Computed values

Within band alignment (HSE06, as a correction to r2SCAN+rVV10), the (11-20) surface plane of CaSnF6 (P-31c) (against: CdTe) (remark: about 0.8 eV more on a face of like energy) is found to have a barrier for holes from CdTe by HSE06 at the most stable face of 6.07 eV.
Within band alignment (HSE06, as a correction to r2SCAN+rVV10), the (10-14) surface plane of NaDyO2 (R-3m) (against: CdTe) (remark: about 2.2 eV less on a face of like energy; 4f levels left out) is found to have a barrier for holes from CdTe by HSE06 at the most stable face of -0.10 eV and a limiting barrier from CdTe by HSE06 of -0.10 eV.